[DFT-r2SCAN] Ag₂CrV₂S₆ in C2/m, No. 12 (remark: has imaginary modes; may be too low, without LO-TO splitting): largest phonon frequency in the Brillouin zone = 426 1/cm
[r2SCAN+rVV10] Sr2ZnBiN in P21/m: largest phonon frequency in the Brillouin zone = 655 1/cm, highest LO phonon frequency at Γ = 655 1/cm, first moment of the normalized phonon density of states = 166 1/cm, first-moment Debye temperature = 318 K, largest phonon DOS gap = 269 1/cm, zero-point vibrational energy (ZPVE) = 30.9 meV per atom
[DFT-r2SCAN] Ba₄Mg(CN₂)₄F₂ in P2₁/c, No. 14: largest phonon frequency in the Brillouin zone = 2135 1/cm, highest LO phonon frequency at Γ = 2135 1/cm, first moment of the normalized phonon density of states = 466 1/cm, first-moment Debye temperature = 895 K, largest phonon DOS gap = 698 1/cm, zero-point vibrational energy (ZPVE) = 86.7 meV per atom
[DFT-r2SCAN] Ca₂BiO₂(AsO₄) in Cmc2₁, No. 36: largest phonon frequency in the Brillouin zone = 854 1/cm, highest LO phonon frequency at Γ = 854 1/cm, first moment of the normalized phonon density of states = 337 1/cm, first-moment Debye temperature = 646 K, largest phonon DOS gap = 194 1/cm, zero-point vibrational energy (ZPVE) = 62.7 meV per atom
[DFT-r2SCAN] CuInO3 in R3m (remark: may be too low, without LO-TO splitting): largest phonon frequency in the Brillouin zone = 713 1/cm
[DFT-r2SCAN] DyVO₄ in I4₁/a, No. 88: largest phonon frequency in the Brillouin zone = 921 1/cm, highest LO phonon frequency at Γ = 920 1/cm, first moment of the normalized phonon density of states = 386 1/cm, first-moment Debye temperature = 741 K, largest phonon DOS gap = 223 1/cm, zero-point vibrational energy (ZPVE) = 71.9 meV per atom
[DFT-r2SCAN] B-V₂O₅: largest phonon frequency in the Brillouin zone = 1008 1/cm, highest LO phonon frequency at Γ = 1008 1/cm, first moment of the normalized phonon density of states = 427 1/cm, first-moment Debye temperature = 819 K, largest phonon DOS gap = 0 1/cm, zero-point vibrational energy (ZPVE) = 79.4 meV per atom
[r2SCAN+rVV10] AuPS2 in Pm: largest phonon frequency in the Brillouin zone = 618 1/cm, highest LO phonon frequency at Γ = 613 1/cm, first moment of the normalized phonon density of states = 241 1/cm, first-moment Debye temperature = 463 K, largest phonon DOS gap = 7 1/cm, zero-point vibrational energy (ZPVE) = 44.8 meV per atom
[DFT-r2SCAN] Ba₂F₅ in Ibam, No. 72 (remark: has imaginary modes; may be too low, without LO-TO splitting): largest phonon frequency in the Brillouin zone = 314 1/cm
[r2SCAN+rVV10] CsSmCdSe₃ in Cmcm, No. 63: largest phonon frequency in the Brillouin zone = 216 1/cm, highest LO phonon frequency at Γ = 216 1/cm, first moment of the normalized phonon density of states = 110 1/cm, first-moment Debye temperature = 211 K, largest phonon DOS gap = 0 1/cm, zero-point vibrational energy (ZPVE) = 20.4 meV per atom
[r2SCAN+U] BaNi(SO₄)₂ in C2/m, No. 12: largest phonon frequency in the Brillouin zone = 1285 1/cm, highest LO phonon frequency at Γ = 1285 1/cm, first moment of the normalized phonon density of states = 482 1/cm, first-moment Debye temperature = 925 K, largest phonon DOS gap = 309 1/cm, zero-point vibrational energy (ZPVE) = 89.6 meV per atom
[r2SCAN+rVV10] Ba₂MgP₂ in Cmc2₁, No. 36: largest phonon frequency in the Brillouin zone = 335 1/cm, highest LO phonon frequency at Γ = 335 1/cm, first moment of the normalized phonon density of states = 163 1/cm, first-moment Debye temperature = 313 K, largest phonon DOS gap = 27 1/cm, zero-point vibrational energy (ZPVE) = 30.3 meV per atom
[r2SCAN+U] ZnMn₂F₆ in P4₂/mnm, No. 136: largest phonon frequency in the Brillouin zone = 498 1/cm, first moment of the normalized phonon density of states = 245 1/cm, first-moment Debye temperature = 470 K, largest phonon DOS gap = 0 1/cm, zero-point vibrational energy (ZPVE) = 45.5 meV per atom, cV(298 K) = 0.679 J g⁻¹ K⁻¹
[r2SCAN+rVV10] tetragonal CsPb₂Cl₅: largest phonon frequency in the Brillouin zone = 227 1/cm, highest LO phonon frequency at Γ = 221 1/cm, first moment of the normalized phonon density of states = 110 1/cm, first-moment Debye temperature = 210 K, largest phonon DOS gap = 0 1/cm, zero-point vibrational energy (ZPVE) = 20.4 meV per atom
[DFT-r2SCAN] Na2Mg(CO3)2 in R-3: largest phonon frequency in the Brillouin zone = 1592 1/cm, highest LO phonon frequency at Γ = 1592 1/cm, first moment of the normalized phonon density of states = 528 1/cm, first-moment Debye temperature = 1013 K, largest phonon DOS gap = 301 1/cm, zero-point vibrational energy (ZPVE) = 98.2 meV per atom
[DFT-r2SCAN] RbNa₃Li₁₂Si₄O₁₆ in I4/m, No. 87: largest phonon frequency in the Brillouin zone = 1022 1/cm, highest LO phonon frequency at Γ = 1022 1/cm, first moment of the normalized phonon density of states = 433 1/cm, first-moment Debye temperature = 830 K, largest phonon DOS gap = 199 1/cm, zero-point vibrational energy (ZPVE) = 80.5 meV per atom